Compound	Case	Method	Remark	Result
CH3OH* → CH3* + OH* on C2H5-precovered Ru(0001) (5.9 C2H5/nm²)	supercell area of 1.02 nm²	r2SCAN+rVV10//rev-vdW-DF2	the same calculation in rev-vdW-DF2 missed its lab check on clean surfaces' barriers; the program warned about an electronic state; a lower path, on which other bonds change too, may exist	activation barrier from the adsorbed reactant 2.22 eV; reverse activation barrier from the separately adsorbed products 2.45 eV; energy of the transition state relative to the gas-phase reactant 1.83 eV
CH3CH2OH* dissociation to CH3CHOH* and H* on the Ir(111) surface with 1.9 preadsorbed EtCp ligands per nm²	supercell area of 1.61 nm²	r2SCAN+rVV10//rev-vdW-DF2	the same calculation in rev-vdW-DF2 missed its lab check on clean surfaces' barriers	activation barrier from the adsorbed reactant 0.63 eV; reverse activation barrier from the separately adsorbed products 0.78 eV